Computed values

[transition-state theory on rev-vdW-DF2//r²SCAN+rVV10] amorphous SiO2 with 4.1 OH per nm², reaction RuCpEt(CO)2 → Ru(C5H5)Et(CO)* + CO (RuCpEt(CO)2 = dicarbonyl(cyclopentadienyl)(ethyl)ruthenium) at a full inhibitor layer of (dimethylamino)trimethylsilane (bound by SiMe3(NMe2) + H* → SiC3H9* + C2H7N; 2.8 per nm²), 1.45 nm² cell, gas at 10 Pa (remark: not checked against measurements; from a constrained structure, not a true saddle; one patch of a glass that a learned potential made; the final products' energy is unknown; the slab has a lower form; with estimated vibrations): log10 of the net rate per site in s⁻¹ at 150 °C, ignoring competing reactions = -53.1, log10 of the net rate per site in s⁻¹ at 250 °C, ignoring competing reactions = -43.1, log10 of the net rate per site in s⁻¹ at 350 °C, ignoring competing reactions = -36.3
[PBEsol on rescaled r²SCAN geometries] Mo (space group Im-3m, No. 229), isolated 0.47 nm thick (100) slab, [011] transport, 3 ML slab, 300 K (remark: not checked against measurements): ballistic conductance per unit width G/W = 9.79 G₀/nm, area-specific ballistic conductance G_bal/A = 1.62 ×10¹⁵ S/m², ballistic conductance per unit area relative to bulk = 1.31, ratio of electrical conductivity to that of the bulk for a common constant relaxation time = 0.777, G↑/(G↑ + G↓) in the ballistic limit (↑ = majority spin) = 61 %
[transition-state theory on RPBE//r²SCAN+rVV10] otherwise H-covered Si(110), reaction SiCl4(g) → SiCl3* + Cl* (dissociative adsorption) at two bonded surface atoms (bare Si and bare Si), 1.25 nm² cell (remark: r2SCAN+rVV10 missed its lab check on barriers): log10(rate/s⁻¹) per free site from the gas at 1 Torr, 400 °C = -5.6, log10(rate/s⁻¹) per free site from the gas at 1 Torr, 600 °C = -3.9, log10(rate/s⁻¹) per free site from the gas at 1 Torr, 800 °C = -2.9, log10(rate/s⁻¹) per free site from the gas at 1 Torr, 1000 °C = -2.1
[r²SCAN] NiAl (CsCl prototype) with Ni replaced by Cl at the Σ5 [001](310) STGB, 3.86 solute atoms/nm² (remark: the solute changed the boundary's structure): nearest-neighbor Cl-Ni distance (shortest) = 2.20 Å, nearest-neighbor Cl-Al distance (shortest) = 2.54 Å, Δδ_n (normal expansion, relative to clean GB) = 0.29 Å
[optB88-vdW//rev-vdW-DF2] cyclo[CH₂CH₂CH₂CH₂CH₂CH₂CHCH]_ads → cyclo[CH₂CH₂CH₂CHCH₂CH₂CHCH]_ads + H_ads at the rhodium (111) surface (remark: the same calculation in rev-vdW-DF2 missed its lab check): activation energy from the adsorbed reactant = 0.95 eV, transition-state energy relative to the gas-phase reactant = -0.77 eV
[r²SCAN + Boltzmann transport with a constant mean free path] PtTe₂ (space group P-3m1, No. 164), r2SCAN-relaxed structure (remark: this method missed its lab check; without dispersion, so weakly bound layers or chains may lie too far apart): apparent carrier concentration from the magnitude of the mean Hall coefficient at 295 K = 0.600 ×10²² cm⁻³, Hall mobility per nm of mean free path at 295 K = 4.36 cm²/Vs
[rev-vdW-DF2 with HSE06 band edges] ordered PbZr₀.₅Ti₀.₅O₃ (space group R3m, No. 160), Crᵢ, chemical potentials referenced to the elemental phases (remark: a lower state may be missing; not checked against measurements): defect formation energy at mid-gap = 0.34 eV, favoured charge state with the Fermi energy at the middle of the band gap = 2 e
[r²SCAN molecular dynamics] Al₂O₃, lattice O atom given an initial recoil energy, corundum phase, site bonded to 4 aluminum atoms, 190-atom box at 0 K, one simulation with 24.8 eV transferred to the atom, knock-on in the [-0.77 -0.23 1 0.05] direction, 53° from head-on with a bonded neighbor, initial line of flight missing the oxygen atom 2.5 Å ahead by 0.6 Å: potential energy increase ΔU with respect to the ideal lattice after 27.83 fs = 17.26 eV, potential energy increase ΔU with respect to the ideal lattice after 42.07 fs = 18.92 eV, potential energy increase ΔU with respect to the ideal lattice after 63.65 fs = 19.45 eV, potential energy increase ΔU with respect to the ideal lattice after 92.97 fs = 17.88 eV, potential energy increase ΔU with respect to the ideal lattice after 139.11 fs = 17.34 eV, potential energy increase ΔU with respect to the ideal lattice after 210.23 fs = 15.64 eV
[LDA] zinc blende AlN with Sc on 50% of the cation sites, stress-free, one quasi-random Al24Sc24N48 cell (remark: not checked against measurements): relative energy with respect to the wurtzite phase = 44.4 meV per formula unit
[HSE06 on r²SCAN geometries] InGaZnO₄ in a low-density amorphous state at 5.24 g/cm³, Ga atom (neighbours O at 1.82, 1.84 and 1.87 Å; nearest metal Zn at 2.89 Å; 1.75 Å from the defect) with the most spin in its sphere at an O vacancy holding one H (charge 0; as H on metal; the missing O was bonded to 1 Ga and 2 Zn; nearest metals Ga at 1.7 Å, Zn at 1.8 Å, Zn at 1.8 Å, In at 3.1 Å and Zn at 3.5 Å) (remark: not checked against measurements; a learned potential made the glass; it may ionize in a larger cell; this method's Ga and In couplings were 30 to 70% too small in two measured radicals; the isotropic part lacks core polarization; this form is never the stable one in HSE06): isotropic hyperfine parameter for ⁶⁹Ga = 1183 MHz, principal ⁶⁹Ga hyperfine coupling constant of smallest magnitude = 1127 MHz, intermediate-magnitude principal value of the ⁶⁹Ga hyperfine tensor = 1129 MHz, gallium-69 principal hyperfine parameter A of largest magnitude = 1294 MHz
[GGA-PBEsol] zinc-blende InP (space group F-43m, No. 216), vacancy-assisted diffusion of substitutional As on P sites, path: the lowest for long-range travel, charge +1 (remark: a rival form or path lies close; the same calculation in r2SCAN missed its lab check): ΔV_m (> 0 if the migration barrier rises under compression) = 8.5 Å³, rate of change of the diffusion barrier with equibiaxial tensile strain in the (001) plane, lowest value over orientations = -128 meV/%, biaxial strain sensitivity of the activation energy for migration, (001) plane, tension positive, signed maximum over orientations = 131 meV/%, lowest (signed) strain coefficient of the migration energy among orientations, under uniaxial tension along [110] = -92 meV/%, maximum strain derivative of the migration barrier over orientations, uniaxial stress along [110] (tensile strain positive) = 67 meV/%
[HSE06 on r²SCAN geometries] amorphous gallium zinc oxide with an atomic Ga:Zn ratio of 1:1, O atom (neighbours Ga at 1.83 Å (which has 3 O), Zn at 1.94 Å (4 O), Ga at 1.99 Å (5 O); 5.79 Å from the defect) at an O vacancy holding one H (charge 0; as H on metal; the missing O was bonded to 2 Ga and 1 Zn; nearest metals Zn at 1.9 Å, Ga at 1.9 Å, Ga at 2.3 Å, Zn at 3.3 Å and Ga at 3.3 Å) (remark: a learned potential made the glass; this form is never the stable one in HSE06): s-orbital spin population in the atom's PAW sphere = 0.004 electrons, p spin population ρ_p inside the atom's PAW sphere = 0.086 electrons
[PW6B95-D3(BJ)//ωB97X-D3(BJ)] gas-phase reaction Si(CH3)3(OCH3) + Si(CH3)(OSiH3)3 → Si(CH3)4 + Si(OCH3)(OSiH3)3, second reactant: a molecular model of a methyl; surface modeled: a low-k organosilicate (remark: not checked against measurements): ΔH‡(298 K) relative to separated reactants on the singlet surface = 213.7 kJ/mol
[PBEsol on rescaled r²SCAN geometries (VASP)] GaP (space group F-43m, No. 216), Si_Ga at the (110) APB, laterally displaced from the ideal structure, net charge +1 e (e > 0) (remark: not checked against measurements; the reference site may not be converged): ΔE_seg (site adjacent to the fault plane, nearest position, negative = segregation favored) = -0.087 eV
[HSE06 on r²SCAN geometries] amorphous In-Ga-Zn oxide (In:Ga:Zn = 10:1:1), In atom (bonded to 5 O at 2.01 to 2.23 Å), defect-free, quenched sample 3 (remark: such values missed their lab check, which had only other elements; a learned potential made the glass; the sign means little, as η is near 1): ¹¹⁵In quadrupole coupling C_Q (eQV_zz/h) = 170 MHz
[ωB97X-D3(BJ)] TS of the ligand exchange CrO₂Cl₂(g) + Si₂H₆(g) → CrH(O)₂Cl(g) + SiH₃SiH₂Cl(g), singlet pathway: imaginary frequency magnitude = 200 cm⁻¹, d(Cr–Si) of the additional bond between the reactants = 3.01 Å, Cr-Si Mayer bond order (extra bond between the reactants) = 0.20, Σq_Hirshfeld (atoms of reactant 1) = -0.12 e
[rev-vdW-DF2] CH₃C(CH₃)NCCH₃ adsorbed on θ-CuAl₂(001) with Al termination: net Bader charge of the adsorbate = -1.54 e, work function change upon adsorption at one adsorbate per 1.46 nm² = -0.64 eV, highest unscaled harmonic adsorbate frequency ω_max = 3020 cm⁻¹
[optB88-vdW//rev-vdW-DF2] IrF3 adsorbed on Al/Ir-terminated IrAl(110) (remark: the same calculation in rev-vdW-DF2 missed its lab check): adsorption energy E_ads (negative = bound) = -5.43 eV, E_f [reference phases: Ir(s), HF(g), H₂(g)] = -0.20 eV
[HSE06 on r²SCAN geometries] amorphous multicomponent oxide with In, Ga and Zn cations in a mole ratio of 1:3:6, Zn atom (neighbours O at 1.95, 2.00, 2.05 and 2.29 Å; nearest metal Ga at 2.75 Å; 1.85 Å from the defect) at an O vacancy (charge +1; the missing O was bonded to 1 Ga and 3 Zn; nearest metals Ga at 1.8 Å, Zn at 1.9 Å, Zn at 2.1 Å, Zn at 2.6 Å and Ga at 3.1 Å) (remark: a learned potential made the glass; this form is never the stable one in HSE06): s-orbital spin population in the atom's PAW sphere = 0.053 electrons, p spin population ρ_p inside the atom's PAW sphere = 0.044 electrons, d-projected spin population within the atomic PAW sphere = 0.006 electrons
[RPBE//rev-vdW-DF2] CH₃CH(CH₃)CH₂CH(CH₃)CH₃(a) → CH₃CH(CH₃)CH₂C(CH₃)CH₃(a) + H(a) on the Ru(10-15) facet (remark: the reactant is unbound in this method, so this means little): activation energy from the adsorbed reactant = 0.87 eV
[GGA-PBEsol] TiO₂ in the anatase structure, coherent (101) film at 0% biaxial strain, one I41/amd domain, with a, b, c as in ideal anatase, 0 K, strain held constant (remark: the same calculation in r2SCAN+rVV10 missed its lab check): effective dielectric constant perpendicular to the film plane over a ±1 MV/cm field range = 58.3, out-of-plane ΔP at 1 MV/cm = 5.07 μC/cm², capacitive energy density at 1 MV/cm (E ⊥ film plane) = 2.54 J/cm³
[rev-vdW-DF2 with spin-orbit coupling] monolayer WSe₂ sandwiched between two MoSe₂ monolayers in AbA BcB AbA registry, registry given bottom first, anions in caps, strained to a shared lattice constant a (remark: not checked against measurements): energy of the valence band top at K measured from the vacuum level above = -5.076 eV, layer-projected weight of the valence band maximum (VBM) on layer 1 from the bottom = 1 %, layer-projected weight of the valence band maximum (VBM) on layer 2 from the bottom = 98 %, layer-projected weight of the valence band maximum (VBM) on layer 3 from the bottom = 1 %, conduction-band minimum (CBM) located 0.56 of the way from Γ to K, measured from the upper-surface vacuum level = -4.168 eV, layer-projected weight of the conduction band minimum (CBM) on layer 1 from the bottom = 35 %
[rev-vdW-DF2] Al(CH₃)₂Cl adsorbed on the Al-terminated Al₃Ti(110) surface (remark: this method missed its lab check on binding energies; an adsorbate has partly split; some starts fell apart, so it may be short-lived): harmonic Gibbs free energy of adsorption at 10 Pa and 200 °C = 0.25 eV, harmonic Gibbs free energy of adsorption at 10 Pa and 300 °C = 0.51 eV, harmonic Gibbs free energy of adsorption at 10 Pa and 400 °C = 0.77 eV
[transition-state theory on optB88-vdW//r²SCAN+rVV10] TiN(100) (clean surface), reaction [C2H5O]* + Mo(NtBu)2(NMe2)2 → NMe2* + [C2H5O]Mo(NtBu)2(NMe2) (Mo(NtBu)2(NMe2)2 = bis(tert-butylimido)bis(dimethylamido)molybdenum) at a full inhibitor layer of ethanol (bound by EtOH → C2H5O* + ½ H2; 6.7 per nm²), less one molecule per cell,, 10 Pa gas pressure, 1.78 nm² cell (remark: not checked against measurements; from a constrained structure, not a true saddle; with estimated vibrations): log10 of the surface reaction rate constant relative to the adsorbed state, k in s⁻¹, T = 250 °C = -17.5